DFT results

Formula  Case  Theory  Remark  Result
4H-SiC (space group P6₃mc) with 1.56% of the Si atoms replaced by Ga (7.6×10²⁰ cm⁻³)  periodic array of neutral dopants, site beside 4 C (hexagonal), at the undoped r2SCAN lattice, site symmetry 3m, no spin-orbit coupling  HSE06 on r2SCAN geometries  this method missed its lab check; another form is close in energy, and other methods may prefer it  rigid-band optical mass of the undoped host at the same hole density 1.06 m0; unscreened plasma frequency ħω_p (rigid-band model of the undoped host, same hole density) 0.993 eV
3C polytype of SiC (F-43m) in which arsenic substitutes for 0.926% of the carbon atoms (4.5×10²⁰ dopants per cm³)  periodic array of neutral dopants, at the undoped r2SCAN lattice, no spin-orbit coupling  TASK on r2SCAN geometries  the same calculation in HSE06 missed its lab check  Drude effective mass of the dopant-free host with as many conduction electrons, modelled with rigid bands 0.308 m0; unscreened Drude plasma frequency of the pure host with equivalent rigid-band electron doping 1.42 eV